Compound; Case; Theory; Longest intra-adsorbate Al-C bond length [Å]; Maximum C-C bond length within the adsorbate [Å]
Al(CH3CH(CH2)CH3)3 adsorbed on Al/Sc-terminated Al3Sc(111) precovered with 3.4 N(CH3)2 per nm²; 2.03 nm² cell; rev-vdW-DF2; 2.00; 1.54